crystal  case  functional  remark  ²H NMR quadrupolar coupling parameter C_Q [MHz]  ηQ
amorphous InGaZnO4  H atom (of a hydroxyl; nearest O at 0.975 and 2.26 Å; its O has Ga at 1.98 Å (which has 5 O), In at 2.21 Å (5 O), In at 2.54 Å (6 O)) at interstitial H (charge +1; as a hydroxyl; nearest metals Ga at 2.5 Å, In at 2.7 Å, In at 2.8 Å, Ga at 3.1 Å and In at 3.1 Å)  HSE06 on r²SCAN geometries  such values missed their lab check, which had only other elements; a learned potential made the glass  0.271  0.03